Computed values

When AuGa3Ti4 (space group No. 123) is calculated with optB88-vdW, the calculated band gap is 0.00 eV.
When the (11-20) surface of ScZrCu4Ga2 (space group P-6m2) (10.4 Å film) is calculated with HSE06, the calculated band gap is 0.00 eV.
We ran HSE06 on the (10-10) Cu3Ga6La2 surface (space group No. 189) (19.7 Å film) and found that its calculated band gap is 0.00 eV.
When Ni3RhAg2Cu6 (space group I4mm) is calculated with PBEsol, the calculated band gap is 0.00 eV.
We ran r2SCAN on the (101) surface of Ag2Cu3 (space group I4/mmm) (8.2 Å film) and found that its calculated band gap is 0.00 eV.
When a (100)-cut slab of AgHfNb (about 8 Å thick, with Li for the outermost Ag) is calculated with HSE06, the calculated band gap is 0.00 eV.
When the (110) BeCl3Cs surface (space group No. 12) (7.0 Å film) is calculated with PBEsol, the calculated band gap is 5.33 eV.
When Cs2TlCl5 (space group I4mm) is calculated with HSE06, the calculated band gap is 3.60 eV.